We ran DFT (r2SCAN) on ScFeNiGe2 [I-4m2] and found that its paramagnetic Curie–Weiss temperature is 26 K.
We ran DFT (r2SCAN) on V9S8 [P1] and found that its paramagnetic Curie–Weiss temperature is -1670 K, its magnon bandwidth is 593 meV, its maximum spin-wave velocity is 76 km s⁻¹ and its lowest spin-wave speed c$_{min}$ is 45 km s⁻¹.